DFT results

When PbTaS2 (space group P6_3/mmc) (-2.4% isotropic strain within the (0001) plane) is calculated with DFT-PBE, the V/N is 21.3 A^3/atom.

We ran RPBE on InGa3Sb4 (space group P-43m) and found that its V/N is 33.2 A^3/atom.